[MACE-MPA-0 (machine-learned potential)] Li2Sn3PbCl10 (space group P1) (remark: doubtful: the cell and its end members may not have kept one structure): excess enthalpy over a mechanical mixture of P1 LiSn2Cl5 and P1 LiPb2Cl5 = 0.075 meV atom⁻¹
[DFT-LDA] Li2SnPb3Cl10 (space group P1) (remark: doubtful: it includes the strain energy of another functional's geometry): excess enthalpy over a mechanical mixture of P1 LiSn2Cl5 and P1 LiPb2Cl5 = 1.225 meV atom⁻¹